Crystal & Symmetry & Functional & Result \\
\hline
Ba3Pd4Zn7 & C2/m & r2SCAN & mean Bader basin volume (Ba) 27.8 Å³; mean Bader basin volume (Pd) 24.1 Å³; mean Bader basin volume (Zn) 18.3 Å³ \\
BaIn2Ga2 & I4/mmm & r2SCAN & field gradient Vzz (Ba) 4.23 ×10²¹ V/m²; field gradient's asymmetry (Ba) 0.00; quadrupole coupling size (Ba) 24.1 MHz; highest NQR line (Ba) 12.1 MHz; field gradient Vzz (In) -9.97 ×10²¹ V/m²; field gradient's asymmetry (In) 0.00 \\
Pt3In7 & Im-3m & r2SCAN & bulk modulus 103 GPa \\
Na3TlAt4 & Cmmm & r²SCAN+rVV10 & mean Bader charge (Na) 0.86 e; mean Bader charge (Tl) 0.51 e; mean Bader charge (At) -0.77 e \\
Ba3Zn4Al4 & I-43m & r2SCAN & interband ε2 (3 eV) 13; interband ε2 (5 eV) 3.4 \\
C15H12CoN6O3 & P-1 & r²SCAN+rVV10 shifted to the HSE06 gap & onset of direct absorption at 1 per μm 3.14 eV; calculated onset above band gap 0.06 eV; onset of direct absorption at 10 per μm 4.83 eV; direct absorption at 589 nm 0.00 per μm; efficiency of an ideal solar cell 0.5 μm thick by direct absorption 2.7 % \\
Zr4RhGe & I422 & r2SCAN & interband ε2 (0.5 eV) 109; interband ε2 (0.75 eV) 63; interband ε2 (1 eV) 48; interband ε2 (1.25 eV) 38; interband ε2 (1.5 eV) 36; interband ε2 (2 eV) 20 \\
Sc6Ag5Au & Cmmm & r2SCAN & reflectance (450 nm) 37 %; reflectance (550 nm) 30 %; reflectance (633 nm) 44 %; reflectance (650 nm) 48 % \\
RbMn(SO4)2 & C2/m & r²SCAN+U & electrons per atom (filled shells, Rb 4p) 6.0; band centre from the valence band top (filled shells, Rb 4p) -8.29 eV; electrons per atom (filled shells, Mn 3d) 4.9; band centre from the valence band top (filled shells, Mn 3d) -3.44 eV; electrons per atom (filled shells, S 3p) 1.2; band centre from the valence band top (filled shells, S 3p) -6.48 eV \\
RhPt7 & Fm-3m & r2SCAN & states at the Fermi level per eV per atom of its element (Rh 4d) 1.93; states at the Fermi level per eV per atom of its element (Pt 5d) 1.25 \\
AlVO4 & Cmcm & r2SCAN & electron mass (along a) 3.8 m_e; electron mass (along b) 4.1 m_e; electron mass (along c) 9.4 m_e \\
K2LiMoCl6 & R-3m & r²SCAN+U+rVV10 shifted to the HSE06 gap & onset of direct absorption at 1 per μm 3.85 eV; calculated onset above band gap 0.34 eV; onset of direct absorption at 10 per μm 4.98 eV; direct absorption at 589 nm 0.00 per μm; efficiency of an ideal solar cell 0.5 μm thick by direct absorption 0.1 % \\